DFT results

We ran r²SCAN on HSE06 geometries on La on Hf's site next to Ta on Hf's site in HfZrO4 (Pc) (polar orthorhombic phase, Hf and Zr in alternate (001) planes, charge +1, spin 1/2, about C1 symmetry, nucleus: O with 1 O at 2.08 Å, 1 Hf at 2.10 Å, 1 Zr at 2.10 Å and 1 La at 2.32 Å, with the most spin) (remark: a lower, rearranged state exists) and found that its quadrupole coupling eQVzz/h of ¹⁷O is -7.97 MHz and its net spin on the atom (in its Voronoi cell) is 0.486 electrons. When Mn migration by the vacancy mechanism in NbSi2 (P6222) (on Nb's site, paired with a vacancy of Nb) is calculated with optB86b-vdW on r²SCAN geometries (remark: not checked against measurements), the solute-vacancy binding energy (positive if they attract) is 0.32 eV. When palladium (Pd) (#225) (in shear on (111) along [-1-12], other stresses relaxed) is calculated with r2SCAN (remark: a lower, probably false magnetic state was set aside; past the first instability in r2SCAN), the volume change (at 23.6% shear strain) is 2.4 %, the volume change (at 24.5% shear strain) is 2.6 %, the volume change (at 25.4% shear strain) is 2.7 %, the volume change (at 26.2% shear strain) is 2.9 %, the volume change (at 28% shear strain) is 3.3 % and the volume change (at 31.5% shear strain) is 4.0 %. We ran LAK on r²SCAN geometries on an O atom (neighbours Ga at 1.82 Å (which has 5 O), Zn at 1.90 Å (4 O), In at 2.12 Å (6 O); 4.23 Å from the defect) at an O vacancy holding one H (charge 0; as H on metal; the missing O was bonded to 3 Ga and 1 Zn; nearest metals Ga at 1.7 Å, Ga at 1.9 Å, Ga at 2.5 Å, Zn at 2.7 Å and Ga at 3.6 Å) in a-InGaZnO (In:Ga:Zn = 1:4:1) (remark: a learned potential made the glass; it may ionize in a larger cell; this form is never the stable one in HSE06) and found that its net s spin on the atom (in its PAW sphere) is 0.009 electrons and its net p spin on the atom (in its PAW sphere) is 0.051 electrons.